Relaxed structures from a DFT study of In on B's site at the B core of the 30° Shockley partial in BAs (F-43m)

They can include metastable forms and reference structures, such as a clean host or a free molecule. Learned potentials proposed many of the starting structures, and made any amorphous part.

The defect in the perfect supercell (As288B287In), relaxed in r2SCAN:
576
Lattice="17.5808 -16.5754 0 17.5808 16.5754 0 0 0 13.5337" pbc="T T T"
As 17.581 -14.501 0.001
B 19.533 -13.815 0.001
As 13.674 -11.733 0.001
As 19.529 -11.743 0.001
B 21.48 -11.057 0.001
B 15.627 -11.046 0.001
As 9.767 -8.974 0
As 15.624 -8.976 0.001
As 21.474 -8.985 0.003
B 11.72 -8.285 0
B 17.576 -8.287 0.001
B 23.424 -8.297 0.005
As 11.719 -6.214 0
As 17.572 -6.216 0.001
As 23.376 -6.216 0.035
B 7.816 -5.524 0
B 13.671 -5.525 0
B 19.522 -5.525 0.003
B 25.306 -5.531 0.039
As 7.815 -3.453 0
As 13.673 -3.454 0
As 19.529 -3.454 0.001
As 31.259 -3.448 0.006
B 3.909 -2.762 0
B 9.768 -2.763 0
B 15.626 -2.765 0
B 21.482 -2.761 0.001
B 27.323 -2.677 0.039
As 3.907 -0.692 0
As 9.768 -0.692 0
As 15.628 -0.695 0
As 21.485 -0.689 0.001
As 33.214 -0.683 0.001
As 27.326 -0.628 0.035
B 0.004 0.002 0.002
B 5.861 -0.003 0.001
B 11.721 -0.003 0
B 17.581 -0.003 0
B 23.437 0.005 0.001
B 29.304 0.019 0.005
As 5.858 2.067 0
As 11.722 2.068 0
As 17.582 2.069 0
As 23.439 2.077 0.001
As 29.302 2.088 0.003
B 7.813 2.756 0.002
B 13.678 2.753 -0.001
B 19.535 2.762 0
B 25.39 2.775 0.003
B 31.258 2.773 0.001
As 7.809 4.825 0.001
As 13.68 4.822 0.002
As 19.537 4.834 0
As 25.392 4.843 0
B 9.766 5.518 0.002
B 15.632 5.519 0.001
B 21.489 5.527 0
B 27.347 5.531 0
As 9.763 7.591 0.006
As 15.636 7.591 0.002
As 21.491 7.598 0
B 11.753 8.214 0.05
B 17.588 8.286 0.001
B 23.443 8.291 0
As 17.594 10.358 0.002
As 23.445 10.362 0
B 13.754 11.044 0.05
B 19.544 11.05 0
As 19.538 13.122 0
B 15.632 13.816 0.002
As 11.887 10.241 0.271
B 16.604 -13.811 1.693
As 16.601 -11.74 1.693
As 22.461 -11.744 1.693
B 18.553 -11.052 1.693
B 12.696 -11.045 1.693
As 12.695 -8.975 1.692
As 18.55 -8.98 1.694
As 24.411 -8.983 1.694
B 8.791 -8.284 1.691
B 14.648 -8.286 1.692
B 20.5 -8.29 1.696
As 8.792 -6.213 1.691
As 14.646 -6.215 1.692
As 20.482 -6.217 1.704
As 26.367 -6.223 1.693
B 10.743 -5.524 1.691
B 16.598 -5.526 1.693
B 22.419 -5.525 1.713
As 4.886 -3.452 1.691
As 10.744 -3.453 1.691
As 16.602 -3.456 1.692
As 22.454 -3.451 1.696
As 28.329 -3.447 1.693
B 6.839 -2.763 1.692
B 12.697 -2.764 1.691
B 18.554 -2.764 1.692
B 24.412 -2.759 1.693
B 30.282 -2.756 1.696
As 0.981 -0.689 1.693
As 6.838 -0.692 1.692
As 12.698 -0.694 1.691
As 18.556 -0.692 1.692
As 24.412 -0.682 1.696
As 30.279 -0.683 1.694
B 2.933 0.001 1.693
B 8.791 -0.004 1.692
B 14.652 -0.006 1.691
B 20.509 0.001 1.692
B 26.356 0.043 1.713
B 32.234 0.004 1.693
As 2.93 2.071 1.692
As 8.79 2.066 1.693
As 14.654 2.064 1.692
As 20.511 2.072 1.692
As 26.362 2.1 1.704
As 32.231 2.076 1.693
B 4.883 2.76 1.692
B 10.744 2.754 1.693
B 16.607 2.758 1.692
B 22.463 2.766 1.692
B 28.322 2.775 1.695
As 10.746 4.823 1.695
As 16.609 4.829 1.692
As 22.465 4.837 1.692
As 28.323 4.843 1.693
B 6.834 5.52 1.693
B 12.713 5.482 1.712
B 18.561 5.523 1.692
B 24.417 5.532 1.692
As 12.721 7.535 1.723
As 18.564 7.595 1.692
As 24.419 7.602 1.691
B 8.786 8.281 1.696
B 14.666 8.277 1.699
B 20.516 8.288 1.692
As 14.717 10.358 1.723
As 20.519 10.36 1.692
B 16.649 11.05 1.712
B 22.47 11.052 1.691
As 16.615 13.123 1.695
B 18.565 13.816 1.693
B 28.334 -5.532 1.766
As 17.581 -14.502 3.384
B 19.534 -13.813 3.384
As 13.672 -11.738 3.384
As 19.532 -11.742 3.384
B 21.485 -11.052 3.384
B 15.624 -11.049 3.384
As 9.766 -8.973 3.384
As 15.622 -8.978 3.384
As 21.482 -8.98 3.384
B 11.719 -8.285 3.384
B 17.574 -8.289 3.385
B 23.435 -8.29 3.385
As 11.718 -6.214 3.383
As 17.567 -6.217 3.388
As 23.43 -6.217 3.385
B 7.817 -5.523 3.382
B 13.669 -5.525 3.383
B 19.514 -5.526 3.391
B 25.388 -5.526 3.383
As 7.815 -3.453 3.383
As 13.672 -3.455 3.383
As 19.528 -3.454 3.385
As 25.393 -3.452 3.382
As 31.26 -3.452 3.386
B 3.912 -2.761 3.384
B 9.768 -2.764 3.383
B 15.626 -2.766 3.382
B 21.481 -2.76 3.386
B 27.347 -2.756 3.383
As 3.91 -0.69 3.384
As 9.768 -0.693 3.384
As 15.628 -0.697 3.382
As 21.483 -0.688 3.385
As 27.344 -0.68 3.385
As 33.211 -0.689 3.384
B 0.002 0.001 3.384
B 5.862 -0.001 3.384
B 11.721 -0.005 3.384
B 17.58 -0.003 3.383
B 23.436 0.004 3.386
B 29.3 0.006 3.385
As 5.861 2.071 3.384
As 11.723 2.064 3.385
As 17.583 2.068 3.383
As 23.438 2.077 3.385
As 29.3 2.078 3.384
B 13.682 2.742 3.39
B 7.814 2.759 3.384
B 19.535 2.761 3.383
B 25.388 2.781 3.39
B 31.254 2.766 3.384
As 7.813 4.831 3.384
As 13.686 4.806 3.394
As 19.538 4.833 3.383
As 25.39 4.848 3.387
B 9.768 5.519 3.385
B 15.635 5.514 3.387
B 21.489 5.527 3.383
B 27.346 5.532 3.385
As 9.768 7.591 3.386
As 15.641 7.588 3.388
As 21.493 7.598 3.383
B 11.725 8.276 3.39
B 17.593 8.284 3.387
B 23.444 8.293 3.383
As 11.723 10.358 3.426
As 17.612 10.358 3.394
As 23.447 10.363 3.382
B 13.686 11.05 3.39
B 19.556 11.051 3.39
As 19.542 13.123 3.385
B 15.633 13.814 3.385
B 16.603 -13.812 5.075
As 16.602 -11.74 5.075
As 22.463 -11.742 5.075
B 18.555 -11.051 5.075
B 12.695 -11.047 5.075
As 12.694 -8.976 5.075
As 18.552 -8.979 5.075
As 24.415 -8.98 5.075
B 8.79 -8.283 5.075
B 14.646 -8.287 5.075
B 20.505 -8.289 5.075
As 8.791 -6.213 5.075
As 14.642 -6.216 5.075
As 20.501 -6.217 5.075
As 26.368 -6.217 5.075
B 10.743 -5.524 5.075
B 16.591 -5.526 5.075
B 22.456 -5.525 5.075
B 28.324 -5.525 5.075
As 4.889 -3.452 5.075
As 10.744 -3.454 5.075
As 16.599 -3.455 5.075
As 22.461 -3.452 5.075
As 28.325 -3.45 5.075
B 6.84 -2.762 5.075
B 12.696 -2.765 5.075
B 18.552 -2.762 5.075
B 24.416 -2.761 5.075
B 30.28 -2.76 5.075
As 0.98 -0.69 5.075
As 6.839 -0.691 5.075
As 12.698 -0.696 5.075
As 18.555 -0.691 5.075
As 24.415 -0.688 5.075
As 30.278 -0.687 5.075
B 2.932 0.001 5.075
B 8.792 -0.002 5.075
B 14.654 -0.013 5.075
B 20.507 0.002 5.075
B 26.368 0.007 5.075
B 32.232 0.002 5.075
As 2.93 2.072 5.075
As 8.792 2.069 5.075
As 14.658 2.052 5.075
As 20.51 2.073 5.075
As 26.367 2.082 5.075
As 32.231 2.074 5.075
B 4.884 2.762 5.075
B 10.746 2.756 5.075
B 16.608 2.754 5.075
B 22.461 2.767 5.075
B 28.322 2.769 5.075
As 10.746 4.827 5.075
As 16.613 4.825 5.075
As 22.464 4.838 5.075
As 28.323 4.84 5.075
B 6.836 5.523 5.075
B 12.704 5.509 5.075
B 18.564 5.521 5.075
B 24.414 5.538 5.075
As 12.705 7.583 5.075
As 18.569 7.592 5.075
As 24.417 7.605 5.075
B 8.789 8.285 5.075
B 14.659 8.282 5.075
B 20.52 8.288 5.075
As 14.666 10.357 5.075
As 20.532 10.36 5.075
B 16.621 11.05 5.075
B 22.477 11.052 5.075
As 16.611 13.123 5.075
B 18.564 13.814 5.075
As 11.723 10.358 6.725
As 17.581 -14.502 6.766
B 19.534 -13.813 6.766
As 13.672 -11.738 6.766
As 19.532 -11.742 6.766
B 21.485 -11.052 6.766
B 15.624 -11.049 6.766
As 9.766 -8.973 6.766
As 15.622 -8.978 6.766
As 21.482 -8.98 6.766
B 11.719 -8.285 6.767
B 17.574 -8.289 6.765
B 23.435 -8.29 6.766
As 11.718 -6.214 6.767
As 17.567 -6.217 6.763
As 23.43 -6.217 6.765
B 7.817 -5.523 6.768
B 13.669 -5.525 6.768
B 19.515 -5.526 6.76
B 25.388 -5.527 6.768
As 7.815 -3.453 6.767
As 13.672 -3.455 6.767
As 19.528 -3.454 6.765
As 25.393 -3.452 6.768
As 31.26 -3.452 6.765
B 3.912 -2.761 6.766
B 9.768 -2.764 6.767
B 15.626 -2.766 6.768
B 21.481 -2.76 6.764
B 27.347 -2.756 6.768
As 3.91 -0.69 6.766
As 9.768 -0.694 6.767
As 15.628 -0.697 6.768
As 21.483 -0.688 6.765
As 27.344 -0.68 6.765
As 33.211 -0.689 6.766
B 0.002 0.001 6.766
B 5.862 -0.001 6.767
B 11.721 -0.005 6.767
B 17.58 -0.003 6.768
B 23.436 0.004 6.765
B 29.3 0.006 6.766
As 5.861 2.071 6.766
As 11.723 2.064 6.766
As 17.583 2.068 6.768
As 23.438 2.077 6.765
As 29.3 2.078 6.766
B 13.682 2.742 6.761
B 7.814 2.759 6.766
B 19.535 2.762 6.768
B 25.388 2.781 6.76
B 31.254 2.766 6.766
As 7.813 4.831 6.766
As 13.686 4.806 6.756
As 19.538 4.833 6.768
As 25.391 4.848 6.763
B 9.768 5.519 6.766
B 15.635 5.514 6.764
B 21.489 5.527 6.768
B 27.346 5.532 6.766
As 9.768 7.591 6.765
As 15.641 7.587 6.762
As 21.492 7.598 6.768
B 11.725 8.276 6.761
B 17.593 8.284 6.764
B 23.444 8.293 6.768
As 17.612 10.358 6.756
As 23.447 10.363 6.768
B 13.686 11.05 6.761
B 19.556 11.051 6.761
As 19.542 13.123 6.766
B 15.633 13.814 6.766
As 20.482 -6.217 8.447
B 22.419 -5.525 8.437
B 28.334 -5.532 8.385
B 26.356 0.043 8.437
As 26.362 2.1 8.447
B 12.713 5.482 8.438
As 12.721 7.535 8.428
As 14.717 10.358 8.428
B 16.649 11.05 8.438
B 16.604 -13.811 8.458
As 16.601 -11.74 8.458
As 22.461 -11.744 8.458
B 18.553 -11.051 8.457
B 12.696 -11.045 8.457
As 12.695 -8.975 8.458
As 18.55 -8.98 8.457
As 24.412 -8.983 8.457
B 8.791 -8.284 8.459
B 14.648 -8.286 8.458
B 20.5 -8.29 8.455
As 8.792 -6.213 8.459
As 14.646 -6.215 8.458
As 26.367 -6.222 8.458
B 10.743 -5.524 8.459
B 16.598 -5.526 8.458
As 4.886 -3.452 8.459
As 10.744 -3.453 8.459
As 16.602 -3.456 8.459
As 22.454 -3.452 8.455
As 28.329 -3.447 8.458
B 6.839 -2.763 8.459
B 12.697 -2.764 8.459
B 18.554 -2.764 8.458
B 24.412 -2.758 8.457
B 30.282 -2.756 8.455
As 0.981 -0.689 8.457
As 6.838 -0.692 8.458
As 12.698 -0.694 8.459
As 18.556 -0.692 8.459
As 24.412 -0.682 8.455
As 30.279 -0.683 8.457
B 2.933 0.001 8.458
B 8.791 -0.004 8.458
B 14.652 -0.006 8.459
B 20.509 0.001 8.458
B 32.234 0.004 8.458
As 2.93 2.071 8.458
As 8.79 2.066 8.458
As 14.654 2.064 8.459
As 20.511 2.072 8.459
As 32.231 2.076 8.458
B 4.883 2.76 8.458
B 10.744 2.754 8.457
B 16.607 2.758 8.459
B 22.463 2.766 8.458
B 28.322 2.775 8.455
As 10.746 4.823 8.455
As 16.609 4.829 8.458
As 22.465 4.837 8.459
As 28.323 4.843 8.457
B 6.834 5.52 8.458
B 18.561 5.523 8.459
B 24.417 5.532 8.458
As 18.564 7.595 8.458
As 24.419 7.602 8.459
B 8.786 8.281 8.455
B 14.666 8.277 8.451
B 20.516 8.288 8.459
As 20.519 10.36 8.458
B 22.47 11.052 8.459
As 16.615 13.123 8.455
B 18.565 13.816 8.457
As 11.887 10.241 9.88
As 17.581 -14.501 10.15
B 19.533 -13.815 10.149
As 13.674 -11.733 10.149
As 19.529 -11.743 10.149
B 21.48 -11.057 10.149
B 15.627 -11.046 10.15
As 15.624 -8.976 10.15
As 21.474 -8.985 10.147
B 17.576 -8.287 10.15
B 23.424 -8.297 10.145
As 17.572 -6.216 10.15
As 23.376 -6.216 10.116
B 19.522 -5.526 10.148
B 25.306 -5.531 10.112
As 19.529 -3.454 10.15
As 31.259 -3.448 10.145
B 21.482 -2.761 10.149
B 27.323 -2.677 10.112
As 21.485 -0.689 10.15
As 33.214 -0.683 10.149
As 27.326 -0.629 10.116
B 0.004 0.002 10.149
B 5.861 -0.003 10.15
B 23.437 0.005 10.149
B 29.304 0.019 10.145
As 23.439 2.077 10.15
As 29.302 2.088 10.147
B 7.813 2.756 10.149
B 25.39 2.775 10.148
B 31.258 2.773 10.149
As 7.809 4.825 10.149
As 13.68 4.822 10.148
As 25.392 4.843 10.15
B 9.766 5.518 10.149
B 15.632 5.519 10.15
B 27.347 5.531 10.15
As 9.764 7.59 10.145
As 15.636 7.591 10.148
B 11.753 8.214 10.1
B 17.588 8.286 10.15
As 17.594 10.358 10.148
B 13.754 11.044 10.1
B 15.632 13.816 10.149
As 9.767 -8.974 10.15
B 11.72 -8.285 10.15
As 11.719 -6.214 10.15
B 7.816 -5.524 10.151
B 13.671 -5.525 10.15
As 7.815 -3.453 10.15
As 13.673 -3.454 10.15
As 25.385 -3.447 10.152
B 3.909 -2.762 10.15
B 9.768 -2.763 10.151
B 15.626 -2.765 10.15
As 3.907 -0.692 10.15
As 9.768 -0.692 10.15
As 15.628 -0.695 10.151
B 11.721 -0.003 10.151
B 17.581 -0.003 10.15
As 5.858 2.067 10.15
As 11.722 2.068 10.15
As 17.582 2.069 10.151
B 13.678 2.753 10.151
B 19.535 2.762 10.15
As 19.537 4.834 10.151
B 21.489 5.527 10.15
As 21.491 7.598 10.15
B 23.443 8.291 10.15
As 23.445 10.362 10.151
B 19.544 11.05 10.151
As 19.538 13.122 10.15
B 16.613 -13.798 11.842
As 22.445 -11.764 11.842
As 16.607 -11.732 11.842
B 12.697 -11.045 11.842
B 18.557 -11.047 11.842
As 12.696 -8.975 11.842
As 18.553 -8.977 11.842
As 24.374 -9.038 11.842
B 8.791 -8.284 11.842
B 14.648 -8.286 11.842
B 20.504 -8.288 11.842
As 26.042 -6.332 11.842
As 8.791 -6.213 11.842
As 14.647 -6.215 11.842
As 20.495 -6.216 11.842
B 10.744 -5.524 11.842
B 16.598 -5.526 11.842
B 22.443 -5.524 11.842
In 28.318 -5.521 11.843
As 4.886 -3.452 11.842
As 10.744 -3.453 11.842
As 16.602 -3.455 11.842
As 22.456 -3.452 11.842
As 28.324 -3.104 11.842
B 6.838 -2.762 11.842
B 12.697 -2.764 11.842
B 18.554 -2.764 11.842
B 24.409 -2.756 11.842
B 30.324 -2.679 11.842
As 0.977 -0.693 11.842
As 6.838 -0.692 11.842
As 12.698 -0.693 11.842
As 18.557 -0.692 11.842
As 24.413 -0.683 11.842
As 30.318 -0.63 11.842
B 2.928 -0.005 11.842
B 8.791 -0.002 11.842
B 14.652 -0.005 11.842
B 20.509 0 11.842
B 26.363 0.02 11.842
B 32.259 0.04 11.842
As 2.924 2.063 11.842
As 8.791 2.069 11.842
As 14.654 2.064 11.842
As 20.511 2.072 11.842
As 26.366 2.088 11.842
As 32.245 2.098 11.842
B 4.873 2.747 11.842
B 10.745 2.759 11.842
B 16.606 2.758 11.842
B 22.463 2.766 11.842
B 28.324 2.771 11.842
As 10.745 4.831 11.842
As 16.608 4.83 11.842
As 22.465 4.837 11.842
As 28.324 4.842 11.842
B 6.809 5.485 11.842
B 12.702 5.516 11.842
B 18.56 5.524 11.842
B 24.417 5.532 11.842
As 12.708 7.588 11.842
As 18.563 7.596 11.842
As 24.418 7.602 11.842
B 8.727 8.215 11.842
B 14.661 8.28 11.842
B 20.515 8.288 11.842
As 14.662 10.352 11.842
As 20.519 10.36 11.842
B 16.613 11.048 11.842
B 22.469 11.052 11.842
As 16.606 13.121 11.842
B 18.559 13.812 11.842
As 25.386 -3.447 13.532
